Computed values

According to PBEsol, NiKCsCl$_{5}$ (Imm2, #44) (remark: doubtful: the cell and its end members may not have kept one structure) has an energy of mixing ΔE$_{mix}$ (reference states: K$_{2}$NiCl$_{5}$ and Cs$_{2}$NiCl$_{5}$, both in space group I4mm) of 9.594 meV per atom.